* elementary step SiF3N(CH3)2* + * → N(CH3)2* + SiF3* on tetragonal MoSi2(112) with Si termination: harmonic transition-state theory on optB88-vdW//rev-vdW-DF2 (remark: the same calculation in rev-vdW-DF2 missed its lab check on barriers) log10 of the forward rate constant in s⁻¹ (200 °C) 5.0, log10 of the forward rate constant in s⁻¹ (300 °C) 6.2, log10 of the forward rate constant in s⁻¹ (400 °C) 7.0, log10 of the backward rate constant in s⁻¹ (300 °C, per site at unit coverages) -0.9, log10 of the reaction probability per collision from the gas (300 °C) -4.6
* loss of a C atom from CH2C* to the Ru(10-11) surface, leaving CH2* + C*: harmonic transition-state theory on optB88-vdW//rev-vdW-DF2 (remark: the same calculation in rev-vdW-DF2 missed its lab check on barriers) log10 of the forward rate constant in s⁻¹ (200 °C) 1.5, log10 of the forward rate constant in s⁻¹ (300 °C) 3.6, log10 of the forward rate constant in s⁻¹ (400 °C) 5.1, log10 of the backward rate constant in s⁻¹ (300 °C, per site at unit coverages) 0.2
* Cl-transfer step from adsorbed MoCl4 to the Mo(111) surface, MoCl4* → MoCl3* + Cl*: harmonic transition-state theory on RPBE//rev-vdW-DF2 (remark: it probably has a faster way to split; the saddle is mainly another motion than the bond's breaking; further bonds break past the saddle) log10 of the forward rate constant in s⁻¹ (200 °C) 11.1, log10 of the forward rate constant in s⁻¹ (300 °C) 11.3, log10 of the forward rate constant in s⁻¹ (400 °C) 11.5, log10 of the backward rate constant in s⁻¹ (300 °C, per site at unit coverages) -9.1, log10 of the reaction probability per collision from the gas (300 °C) 0.0
* loss of one H atom from surface-bound Ti(CH3CH(CH2)CH3)Cl3 yielding Ti(CH3C(CH2)CH3)Cl3 and H adsorbates on aluminum-terminated Al3Ti(110): harmonic transition-state theory on r²SCAN+rVV10//rev-vdW-DF2 (remark: the same calculation in rev-vdW-DF2 missed its lab check on barriers; may include the slab's own magnetism; further bonds break past the saddle) log10 of the forward rate constant in s⁻¹ (200 °C) 6.9, log10 of the forward rate constant in s⁻¹ (300 °C) 8.0, log10 of the forward rate constant in s⁻¹ (400 °C) 8.7, log10 of the backward rate constant in s⁻¹ (300 °C, per site at unit coverages) 11.3
* opening of the surface-bound cyclo[BBB] ring into an adsorbed BBB chain on the (211) face of iridium: harmonic transition-state theory on RPBE//rev-vdW-DF2 (remark: no saddle, as the path falls straight to the products) log10 of the forward rate constant in s⁻¹ (200 °C) 12.6, log10 of the forward rate constant in s⁻¹ (300 °C) 12.6, log10 of the forward rate constant in s⁻¹ (400 °C) 12.6, log10 of the backward rate constant in s⁻¹ (300 °C) 6.9
* IrCl(CO)2* dissociation to Ir(CO)2* + Cl* on the IrAl(110) surface exposing both Al and Ir: harmonic transition-state theory on optB88-vdW//rev-vdW-DF2 (remark: the same calculation in rev-vdW-DF2 missed its lab check on barriers) log10 of the forward rate constant in s⁻¹ (200 °C) 8.9, log10 of the forward rate constant in s⁻¹ (300 °C) 9.5, log10 of the forward rate constant in s⁻¹ (400 °C) 9.8, log10 of the backward rate constant in s⁻¹ (300 °C, per site at unit coverages) 4.7
* surface reaction RhCl(PF3)2* + Zn* ⟶ Rh(PF3)2* + ZnCl* on the Rh(111) slab: harmonic transition-state theory on optB88-vdW//rev-vdW-DF2 (remark: the same calculation in rev-vdW-DF2 missed its lab check on barriers; the saddle is only one stage's, and another may be higher; DFT didn't follow the whole path) log10 of the forward rate constant in s⁻¹ (200 °C, per site at unit coverages) 12.4, log10 of the forward rate constant in s⁻¹ (300 °C, per site at unit coverages) 12.4, log10 of the forward rate constant in s⁻¹ (400 °C, per site at unit coverages) 12.5, log10 of the backward rate constant in s⁻¹ (300 °C, per site at unit coverages) 12.3
* reaction Al(CH3CH(CH2)CH3)3* + TiCpCl3* → Al(CH3CH(CH2)CH3)3Cl* + TiCpCl2* on Al-terminated γ-TiAl(110): harmonic transition-state theory on r²SCAN+rVV10//rev-vdW-DF2 (remark: the same calculation in rev-vdW-DF2 missed its lab check on barriers; the energy of spin polarization is rev-vdW-DF2's; the program warned about an electronic state; a lower minimum lies just before the saddle; only an estimate, as no saddle converged; the slab's lower magnetic state isn't used) log10 of the forward rate constant in s⁻¹ (200 °C, per site at unit coverages) 5.9, log10 of the forward rate constant in s⁻¹ (300 °C, per site at unit coverages) 6.7, log10 of the forward rate constant in s⁻¹ (400 °C, per site at unit coverages) 7.3
* reaction Si2H6* → 2 SiH3* on Si-terminated C54-TiSi2(111): harmonic transition-state theory on rev-vdW-DF2 (remark: this method missed its lab check on barriers; no saddle, as the path falls straight to the products) log10 of the forward rate constant in s⁻¹ (200 °C) 8.4, log10 of the forward rate constant in s⁻¹ (300 °C) 8.9, log10 of the forward rate constant in s⁻¹ (400 °C) 9.2, log10 of the backward rate constant in s⁻¹ (300 °C, per site at unit coverages) 7.0, log10 of the reaction probability per collision from the gas (300 °C) -2.2
* CH2NH* dissociation into CH2* and NH* on the Al/Co-terminated CoAl(110) surface: harmonic transition-state theory on r²SCAN+rVV10//rev-vdW-DF2 (remark: the same calculation in rev-vdW-DF2 missed its lab check on barriers; the slab's lower magnetic state isn't used) log10 of the forward rate constant in s⁻¹ (200 °C) 1.8, log10 of the forward rate constant in s⁻¹ (300 °C) 3.8, log10 of the forward rate constant in s⁻¹ (400 °C) 5.3, log10 of the backward rate constant in s⁻¹ (300 °C, per site at unit coverages) 0.7, log10 of the reaction probability per collision from the gas (300 °C) 0.0
* reaction Ti(N(CH3)2)2(Cp)* → Ti(N(CH3)2)(Cp)* + N(CH3)2* on N/Ti-terminated TiN(100): harmonic transition-state theory on RPBE//rev-vdW-DF2 log10 of the forward rate constant in s⁻¹ (200 °C) 3.8, log10 of the forward rate constant in s⁻¹ (300 °C) 5.5, log10 of the forward rate constant in s⁻¹ (400 °C) 6.8, log10 of the backward rate constant in s⁻¹ (300 °C, per site at unit coverages) 3.1
* the reaction NiO* → Ni* + O* on Ni(111): harmonic transition-state theory on RPBE//rev-vdW-DF2 (remark: the saddle has no imaginary mode on a rigid slab) log10 of the forward rate constant in s⁻¹ (200 °C) 11.6, log10 of the forward rate constant in s⁻¹ (300 °C) 11.7, log10 of the forward rate constant in s⁻¹ (400 °C) 11.8, log10 of the backward rate constant in s⁻¹ (300 °C, per site at unit coverages) 10.2
* the reaction CH3NC* → CH2NC* + H* on Sc/Si-terminated ScSi(010) (axes c < a < b): harmonic transition-state theory on RPBE//rev-vdW-DF2 log10 of the forward rate constant in s⁻¹ (200 °C) 2.0, log10 of the forward rate constant in s⁻¹ (300 °C) 3.9, log10 of the forward rate constant in s⁻¹ (400 °C) 5.3, log10 of the backward rate constant in s⁻¹ (300 °C, per site at unit coverages) 6.9
* SiC(a) → C(a) + Si(a) over the Al/Sc-terminated Al3Sc(111) facet: harmonic transition-state theory on r²SCAN+rVV10//rev-vdW-DF2 (remark: the same calculation in rev-vdW-DF2 missed its lab check on barriers) log10 of the forward rate constant in s⁻¹ (200 °C) 7.8, log10 of the forward rate constant in s⁻¹ (300 °C) 8.6, log10 of the forward rate constant in s⁻¹ (400 °C) 9.2
* reaction Si2* → 2 Si* on Ni-terminated δ-Ni2Si(100) (axes b < a < c): harmonic transition-state theory on RPBE//rev-vdW-DF2 (remark: the saddle has no imaginary mode on a rigid slab) log10 of the forward rate constant in s⁻¹ (200 °C) 8.2, log10 of the forward rate constant in s⁻¹ (300 °C) 9.0, log10 of the forward rate constant in s⁻¹ (400 °C) 9.6
* the reaction CCHCHCHCC* → CHCHCHC* + C2* on Si-terminated tetragonal WSi2(112): harmonic transition-state theory on optB88-vdW//rev-vdW-DF2 (remark: the same calculation in rev-vdW-DF2 missed its lab check on barriers) log10 of the forward rate constant in s⁻¹ (200 °C) -4.8, log10 of the forward rate constant in s⁻¹ (300 °C) -1.6, log10 of the forward rate constant in s⁻¹ (400 °C) 0.6, log10 of the backward rate constant in s⁻¹ (300 °C, per site at unit coverages) 4.7
* H-transfer step from adsorbed CH2N to the W(110) surface, CH2N* → HCN* + H*: harmonic transition-state theory on r²SCAN+rVV10//rev-vdW-DF2 (remark: the same calculation in rev-vdW-DF2 missed its lab check on barriers) log10 of the forward rate constant in s⁻¹ (200 °C) 11.6, log10 of the forward rate constant in s⁻¹ (300 °C) 11.9, log10 of the forward rate constant in s⁻¹ (400 °C) 12.1, log10 of the backward rate constant in s⁻¹ (300 °C, per site at unit coverages) 1.0
* the reaction acac* + NH3* → Hacac* + NH2* on Cu(111), Hacac: acetylacetone (enol), acac: acetylacetonate: harmonic transition-state theory on RPBE//rev-vdW-DF2 (remark: a lower minimum lies just before the saddle) log10 of the forward rate constant in s⁻¹ (200 °C, per site at unit coverages) 5.4, log10 of the forward rate constant in s⁻¹ (300 °C, per site at unit coverages) 6.5, log10 of the forward rate constant in s⁻¹ (400 °C, per site at unit coverages) 7.3
* reaction AlH3(N(CH3)3)* → AlH2(N(CH3)3)* + H* on Al/Ni-terminated NiAl(110) precovered with 1.8 (Cp) per nm², cell cross-section 1.64 nm^2: harmonic transition-state theory on RPBE//rev-vdW-DF2 (remark: may be too fast, as any rise to the separated fragments isn't counted) log10 of the forward rate constant in s⁻¹ (200 °C) 11.8, log10 of the forward rate constant in s⁻¹ (300 °C) 12.0, log10 of the forward rate constant in s⁻¹ (400 °C) 12.2, log10 of the reaction probability per collision from the gas (300 °C, if the layer doesn't block it) 0.0
* reaction Al(Me-amd)Cl2* → AlCl2* + Me-amd* on Al-terminated RuAl(100), Me-amd: N,N'-dimethylacetamidinate: harmonic transition-state theory on r²SCAN+rVV10//rev-vdW-DF2 (remark: the same calculation in rev-vdW-DF2 missed its lab check on barriers) log10 of the forward rate constant in s⁻¹ (200 °C) -4.2, log10 of the forward rate constant in s⁻¹ (300 °C) -1.0, log10 of the forward rate constant in s⁻¹ (400 °C) 1.3, log10 of the backward rate constant in s⁻¹ (300 °C, per site at unit coverages) 2.9, log10 of the reaction probability per collision from the gas (300 °C) -0.5